Calculated properties

We ran DFT (r2SCAN) on a Ga atom (bonded to 4 O; 3.42 Å from the defect) at an O vacancy holding one H (charge +1; as H on metal; the missing O was bonded to 1 In and 3 Zn; nearest metals Zn at 1.9 Å, Zn at 1.9 Å, Zn at 2.3 Å, In at 2.4 Å and Ga at 3.6 Å) in InGaZnO4 quenched into the amorphous state at 270 K ps⁻¹ (remark: not checked against measurements; a learned potential made the glass; without the cell's charged background, about 0.2 eV higher per unit of positive charge; with the core hole its sign may differ) and found that its initial-state Ga 1s binding energy relative to the average for gallium in the defect-free film is 0.18 eV and its initial-state Ga 1s core-level binding energy shift relative to the same atom in the defect-free structure is 0.06 eV.